First-principles data

monoclinic Au2Te2Se (space group C2/m, No. 12) by r2SCAN -> wavenumber of the lowest-lying optical phonon at the Brillouin zone centre (negative if imaginary) -30.85 cm-1
CoSi (space group Pnma) by PBEsol -> wavenumber of the lowest-lying optical phonon at the Brillouin zone centre (negative if imaginary) 143.4 cm-1
Ca4PbTe5 (space group I4/mmm), at 1 GPa by PBEsol -> wavenumber of the lowest-lying optical phonon at the Brillouin zone centre (negative if imaginary) 26.55 cm-1
orthorhombic BaCu4As2 (space group Cmmm, No. 65), under biaxial strain of +2.4% in the (100) plane, other dimensions fixed by PBEsol -> wavenumber of the lowest-lying optical phonon at the Brillouin zone centre (negative if imaginary) 15.51 cm-1
hexagonal Cu2AsTe (space group P-6m2, No. 187) by HISS -> wavenumber of the lowest-lying optical phonon at the Brillouin zone centre (negative if imaginary) 63.83 cm-1
BaSrNb2O6 (space group Fm-3m), at 5 GPa by PBEsol -> wavenumber of the lowest-lying optical phonon at the Brillouin zone centre (negative if imaginary) 64.28 cm-1
trigonal CaBe5P4 (space group P-3m1, No. 164) by PET-OMat-S (machine-learned potential) -> wavenumber of the lowest-lying optical phonon at the Brillouin zone centre (negative if imaginary) -199.5 cm-1
monoclinic Ba2Fe2Rh2As3P (space group C2, No. 5) by MACE-MPA-0 (machine-learned potential) -> wavenumber of the lowest-lying optical phonon at the Brillouin zone centre (negative if imaginary) 52.21 cm-1
hexagonal Hf2GeN (space group P6_3/mmc, No. 194) by HSE06 -> wavenumber of the lowest-lying optical phonon at the Brillouin zone centre (negative if imaginary) 64.62 cm-1
K3AlP2 (space group Ibam) by r2SCAN+D4 -> wavenumber of the lowest-lying optical phonon at the Brillouin zone centre (negative if imaginary) 68.88 cm-1, mean clamped-ion dielectric constant 5.236, isotropically averaged refractive index n(λ → ∞) 2.288
InAuO2 (space group P63/mmc) by HSE06 -> wavenumber of the lowest-lying optical phonon at the Brillouin zone centre (negative if imaginary) 37.05 cm-1
hexagonal SiSn (space group P6_3mc, No. 186), under biaxial strain of -1% in the (0001) plane by HSE06 -> wavenumber of the lowest-lying optical phonon at the Brillouin zone centre (negative if imaginary) 38.13 cm-1
trigonal CsYCdCl6 (space group P312, No. 149) by LDA -> wavenumber of the lowest-lying optical phonon at the Brillouin zone centre (negative if imaginary) 24.41 cm-1
ZrPd3B (space group Pm-3m) by r2SCAN -> wavenumber of the lowest-lying optical phonon at the Brillouin zone centre (negative if imaginary) -87.26 cm-1
scheelite-type LuVO4 (space group I41/a), -1.2% biaxial strain in the (110) plane by PBEsol -> wavenumber of the lowest-lying optical phonon at the Brillouin zone centre (negative if imaginary) 111.7 cm-1, mean clamped-ion dielectric constant 5.404, isotropically averaged refractive index n(λ → ∞) 2.325
monoclinic Sr2HfZrP4 (space group P2/m, No. 10) by PBEsol -> wavenumber of the lowest-lying optical phonon at the Brillouin zone centre (negative if imaginary) 88.89 cm-1
AgMn2GaTe4 (space group I-42m) by r2SCAN (remark: not the ground state) -> wavenumber of the lowest-lying optical phonon at the Brillouin zone centre (negative if imaginary) 37.52 cm-1
tetragonal MoRh (space group P4/mmm, No. 123) by HISS -> wavenumber of the lowest-lying optical phonon at the Brillouin zone centre (negative if imaginary) 159.2 cm-1
CuIn2SnBi (space group P3m1), on the lattice of AuIn2SnBi by HSE06 -> wavenumber of the lowest-lying optical phonon at the Brillouin zone centre (negative if imaginary) 31.36 cm-1
Ta2WB4 (space group Immm) by PBEsol -> wavenumber of the lowest-lying optical phonon at the Brillouin zone centre (negative if imaginary) 120.0 cm-1
tetragonal InAlP2 (space group P-4m2, No. 115), at p = 2 GPa by GFN1-xTB (tight binding) -> wavenumber of the lowest-lying optical phonon at the Brillouin zone centre (negative if imaginary) 48.81 cm-1
monoclinic SnPtS3Se (space group C2/m, No. 12) by r2SCAN -> wavenumber of the lowest-lying optical phonon at the Brillouin zone centre (negative if imaginary) 72.34 cm-1, Tr(κL)/3 at 300 K 12.76 W m⁻¹ K⁻¹, directionally averaged lattice thermal conductivity at 300 K without isotope scattering 13.08 W m⁻¹ K⁻¹
HfV3P2 (space group I4mm), -0.75% biaxial strain in the (110) plane by PET-OMAD-S (machine-learned potential) -> wavenumber of the lowest-lying optical phonon at the Brillouin zone centre (negative if imaginary) 125.4 cm-1
orthorhombic Mo2CoB2 (space group Immm, No. 71), under biaxial strain of +1% in the (001) plane by HSE06 -> wavenumber of the lowest-lying optical phonon at the Brillouin zone centre (negative if imaginary) 206.0 cm-1